r²SCAN+rVV10 run on CdSn(As1−xPx)2 (x = 0.375) in #122, random alloy finished: mixing energy = 3.0 meV/atom, regular solution parameter Ω = 0.025 eV per shared site, calculated density = 5.37 g/cm³, volume expansion relative to Vegard's rule = -0.1 %
DFT-r2SCAN run on Nb0.5V0.5Al3 in I4/mmm, random alloy finished: mixing energy = 7.6 meV/atom, regular solution parameter Ω = 0.122 eV per shared site, calculated density = 4.20 g/cm³, volume expansion relative to Vegard's rule = 0.2 %
DFT-r2SCAN run on GdxSc1−xAlO3 (x = 0.375) in #62, random alloy finished: mixing energy = 29.6 meV/atom, regular solution parameter Ω = 0.631 eV per shared site, calculated density = 5.52 g/cm³, volume expansion relative to Vegard's rule = 0.7 %
DFT-r2SCAN run on (GdxDy1−x)2O3 (x = 0.25) in #206, random alloy finished: mixing energy = 1.6 meV/atom, regular solution parameter Ω = 0.022 eV per shared site, net m_s (excl. Dy 4f) = 0.00 Bohr magnetons per atom, calculated density = 8.15 g/cm³, volume expansion relative to Vegard's rule = 0.0 %
DFT-r2SCAN run on InxSc1−xTaO4 (x = 0.5) in #13, random alloy finished: mixing energy = 2.5 meV/atom, regular solution parameter Ω = 0.061 eV per shared site, calculated density = 7.57 g/cm³, volume expansion relative to Vegard's rule = 0.0 %
DFT-r2SCAN run on CaxBa1−xF2 (x = 0.25) in #62, random alloy finished: mixing energy = 27.2 meV/atom, regular solution parameter Ω = 0.435 eV per shared site, calculated density = 5.01 g/cm³, volume expansion relative to Vegard's rule = 2.0 %
DFT-r2SCAN run on GaP1−xAsx (x = 0.636) in #216, random alloy finished: mixing energy = 5.7 meV/atom, regular solution parameter Ω = 0.049 eV per shared site, calculated density = 4.90 g/cm³, volume expansion relative to Vegard's rule = -0.1 %
r²SCAN+U run on NiWxMo1−xO4 (x = 0.375) in #13, random alloy finished: mixing energy = -0.2 meV/atom, regular solution parameter Ω = -0.006 eV per shared site, net spin magnetic moment per atom = 0.00 Bohr magnetons per atom, calculated density = 6.54 g/cm³, volume expansion relative to Vegard's rule = -0.1 %
DFT-r2SCAN run on ZnxMg1−xO (x = 0.933) in #186, random alloy finished: mixing energy = -1.0 meV/atom, regular solution parameter Ω = -0.031 eV per shared site, calculated density = 5.53 g/cm³, volume expansion relative to Vegard's rule = 0.0 %
DFT-r2SCAN run on ZrTaSi in #140, random alloy finished: mixing energy = 29.8 meV/atom, regular solution parameter Ω = 0.179 eV per shared site, net spin magnetic moment per atom = 0.00 Bohr magnetons per atom, calculated density = 9.49 g/cm³, volume expansion relative to Vegard's rule = -0.8 %
DFT-r2SCAN run on HfxZn1−xRh (x = 0.233) in #221, random alloy finished: mixing energy = -133.8 meV/atom, regular solution parameter Ω = -1.496 eV per shared site, calculated density = 11.43 g/cm³, volume expansion relative to Vegard's rule = -0.1 %
DFT-r2SCAN run on ZrxHf1−xVSi (x = 0.75) in #129, random alloy finished: mixing energy = 0.8 meV/atom, regular solution parameter Ω = 0.012 eV per shared site, net spin magnetic moment per atom = 0.00 Bohr magnetons per atom, calculated density = 6.56 g/cm³, volume expansion relative to Vegard's rule = 0.0 %
r²SCAN+rVV10 run on CdxZn1−xGeAs2 (x = 0.125) in #122, random alloy finished: mixing energy = 4.2 meV/atom, regular solution parameter Ω = 0.153 eV per shared site, calculated density = 5.40 g/cm³, volume expansion relative to Vegard's rule = 0.0 %
DFT-r2SCAN run on LaAuGe1−xSnx (x = 0.75) in #186, random alloy finished: mixing energy = 8.5 meV/atom, regular solution parameter Ω = 0.136 eV per shared site, calculated density = 9.51 g/cm³, volume expansion relative to Vegard's rule = 0.1 %
DFT-r2SCAN run on Cu3As0.75Fe0.25S4 in I-42m, random alloy finished: mixing energy = -1.1 meV/atom, regular solution parameter Ω = -0.048 eV per shared site, net spin magnetic moment per atom = 0.09 Bohr magnetons per atom, calculated density = 4.49 g/cm³, volume expansion relative to Vegard's rule = 0.0 %
DFT-r2SCAN run on (HfxZr1−x)2CuSb3 (x = 0.75) in #115, random alloy finished: mixing energy = -0.1 meV/atom, regular solution parameter Ω = -0.002 eV per shared site, calculated density = 9.41 g/cm³, volume expansion relative to Vegard's rule = 0.0 %